DD-PBE0 on HSE06 geometries gives a nitrogen-vacancy complex (N_Si–V_Si) in silicon-I (charge 0, spin 1/2, about Cs symmetry, nucleus: Si with 3 Si at 2.36 to 2.48 Å, 3.65 Å from the atom with the most spin, mean of 2 alike) (remark: the isotropic part lacks core polarization) a ²⁹Si isotropic hyperfine coupling constant of -40.5 MHz and a silicon-29 dipolar hyperfine coupling constant (A∥ − A_iso)/2 of -2.51 MHz.